Computed values

Crystal  Space group  Case  Theory  Remark  Mean electron mass [m_e]
In2Sc2Al3N7  I4/mmm  +1.5% biaxial strain in the (001) plane, other dimensions held  PBEsol  -  0.31
PbAs2S4  R-3m  -  GAM  -  0.26
GaCdAgTe3  Cc  -  r²SCAN  -  0.07
Ca4Sr2SeTe5  C2/m  +2% uniaxial strain along [010], other dimensions held  HSE06  doubtful  0.36
C3H12InN  R3m  at 3 GPa  LDA  -  2.06
Na2H16SO12  P-1  +2.25% biaxial strain in the (001) plane  r2SCAN+D3(BJ)  -  0.52
VNb2TaO10  Cm  at 6 GPa  mBJ  -  1.01
TiSrP2O8  P-3m1  -  HSE06  -  1.14
lead orthogermanate  I4/mmm  -  mBJ  -  0.32
VNa3SSe3  R3m  -  TASK  -  4.09
K2SiAsP  Ima2  -  HSE06  -  0.72
Ga2Te2ClBr  P1  P1 order  rVV10  -  0.33
LiAgMoO4  I-4  -  mBEEF  doubtful  1.09
Ba2GeSe2S2  P21/m  -  GLLB-SC  -  0.70
Rb2SiH6  Fm-3m  -2% biaxial strain in the (111) plane  HSE06  -  0.44
Li2CN2  I4/mmm  -  PBEsol  -  0.74
BaMgS2  Pmmn  -  TASK  -  0.50
RuY2LiO6  C2/m  -  r²SCAN  doubtful  1.69
InLa3Ba3O9  R3  -  SCAN+rVV10  -  0.49
C10H7N3  P-1  -1.2% biaxial strain in the (010) plane  r2SCAN+D3(BJ)  doubtful  4.17
HgBe7S5Se3  P3m1  -  r2SCAN+rVV10  -  0.91
Pb2Cd5Se7  R3m  -  r²SCAN  -  0.22
CdRbSbCl6  P312  -  PBEsol  doubtful  1.07
PdRbCsGe2  P-6m2  -  HISS+SOC  -  0.37
C5H4As2O3Se2  P-1  at 2 GPa  r2SCAN+D4  -  1.39
CsO2Cl  Cmcm  -  HSE06  doubtful  0.77
La2CoAlO6  R-3  -  HSE06  -  1.17
Sn2Cs4Cl4IBr3  Amm2  -  PBEsol  -  0.24
α-quartz germania  P3_121  -  GLLB-SC  -  0.47
LuScO3  R-3c  on the lattice of YLuO3  r²SCAN  -  0.68
C6Cl4O2  P21/c  -  r2SCAN+rVV10  doubtful  3.53
PtNiCa2O6  P-3m1  -  HSE06  -  1.13